RPBE//r2SCAN+rVV10 predicts that the etch step CCl4(g) → CCl3 (on 1 Si) + Cl (on 1 Si), where the CCl3 is held only through its Cl, with no bond from its C to the surface (CCl4 breaking its C-Cl bond) on clean 4H-SiC(11-20) (1.07 nm² cell) (remark: not checked against measurements; a far lower form of the product probably exists) has a reaction energy referenced to the separated reactants of 0.01 eV.